gaseous NbCl4(NHtBu)⁺, doublet, cation of: (tert-butylamido)tetrachloroniobium; ωB97X-D3(BJ) (remark: the ion is at best metastable); θ_max(Cl–Nb–N): 130 deg
single Zn adatom on freestanding graphene with a four-atom hole (one C and its three neighbours) passivated by one H per rim atom (6 rim atoms), activated state for permeation through the membrane; r2SCAN+rVV10; r_min(Zn–H): 2.27 Å
Al vacancy near the SiO2/Al0.25Ga0.75N interface, polar faces of Al0.25Ga0.75N, site 5.8 Å inside Al0.25Ga0.75N from interface 1, where the metal face (0001) of Al0.25Ga0.75N meets SiO2, with 4 N nearest neighbours; r2SCAN meta-GGA (remark: one site in one model; the defect moves or rebonds away from this site; not converged with the cell's size; a broken-symmetry spin state; the same calculation in HSE06 missed its lab check); effective correlation energy U_eff at charge state +1: -0.17 eV
SiC [P6_3mc], substitutional O on the C site at the (4,2) single Shockley stacking fault on the (0001) plane, 6H polytype, Zhdanov symbol read towards the Si-terminated face, charge state q = 0; PBEsol on r2SCAN geometries (remark: not checked against measurements; a lower structure may be missing); E_seg at the near-fault site favoured by r2SCAN but not by this method, negative for binding: -0.401 eV
reaction CH3* → CH2* + H* on Ru/Si-terminated CsCl-type RuSi(110) precovered with 8.2 CH3 per nm², surface cell area 0.97 nm²; optB88-vdW//rev-vdW-DF2 (remark: not checked against measurements; the surface itself rearranges; the layer rearranges into a higher form than its reference, and a lower one may exist); energy of reaction with all species adsorbed separately: -0.06 eV
α-cristobalite SiO2(101) with 4.9 single silanols per nm², O atom (in C9H17N2O3Zr; bonded to O and C; accepting an H bond from O) of the adsorbed product of the step O-Zr(C5H5)(NMe2)2* + O3 → O-Zr(C5H5)(NMe2)(NMeCH2-OOOH)* (earlier: ZrCp(NMe2)3 binds at O-H and loses NMe2 as HNMe2), coverage 0.61 per nm²; r2SCAN ΔSCF on r2SCAN+rVV10 geometries (remark: not checked against measurements; the product may have lower forms); O 1s BE shift due to initial-state effects (reference: O attached to one O in an isolated O3 molecule): -0.62 eV
*Si(CH3)3(OC(CH3)(CHC(CH3)(O))) → *acac + *Si(CH3)3 step on platinum (111), acac: acetylacetonate; rev-vdW-DF2 (remark: not checked against measurements); energy of reaction with all species adsorbed separately: 0.02 eV
substitutional Mn on the Ni site at the Σ7(321)[-111] symmetric tilt grain boundary in CsCl-type NiAl, number of solute atoms per unit GB area = 1.09 nm⁻²; LDA + Landauer transport (remark: the same calculation in r2SCAN missed its lab check on pure metals' clean boundaries; what a magnetic solute adds depends strongly on the functional; may not be converged); RA_doped − RA_clean: 0.088 fΩ m²; specific resistance (resistance × area): 0.781 fΩ m²; R̄: 45.1 %; specific Landauer conductance (per unit area): 0.5769 ×10¹⁵ S/m²